Calculations on Mo-on-Mo(110) thermal ALD with HCHO dosed after Mo((CH<sub>3</sub>)<sub>3</sub>CN)2(N(CH<sub>3</sub>)<sub>2</sub>)2 (doses: 10 Pa for 2 s then 100 Pa for 10 s, with 5 s purges) with a mean-field microkinetic model on rev-vdW-DF2 (worse than guessing on published processes) (remark: this model missed its lab check; the model has no sink for the precursor's carbon, so any that stays limits growth; saturation is unsure, as dense layers rebuild the surface; no growth of Mo, with solid C favoured; that may be false, as this functional puts deposition too far uphill) yield a net Mo atom uptake per ALD cycle at 100 °C of 0.00 atoms/nm², a net Mo atom uptake per ALD cycle at 200 °C of 0.00 atoms/nm², a net Mo atom uptake per ALD cycle at 300 °C of 0.00 atoms/nm² and a net Mo atom uptake per ALD cycle at 400 °C of 0.00 atoms/nm².
Calculations on thermal atomic layer deposition of MoSi<sub>2</sub> from MoCl<sub>5</sub> followed by Si<sub>3</sub>H<sub>8</sub> on the Si-terminated (112) surface of tetragonal MoSi<sub>2</sub> (doses: 10 Pa for 2 s then 100 Pa for 10 s, with 5 s purges) with a mean-field microkinetic model on r2SCAN+rVV10//rev-vdW-DF2 (worse than guessing on published processes) (remark: this model missed its lab check; some by-products' volatility is assumed; saturation is unsure, as dense layers rebuild the surface; etching; that may be false, as this functional puts deposition too far uphill; the amount may depend on the film's assumed reach) yield a net Mo atom uptake per ALD cycle at 300 °C of -4.1 atoms/nm², a net Si atom uptake per ALD cycle at 300 °C of -8.3 atoms/nm², a net Mo atom uptake per ALD cycle at 400 °C of -5.0 atoms/nm² and a net Si atom uptake per ALD cycle at 400 °C of -10 atoms/nm².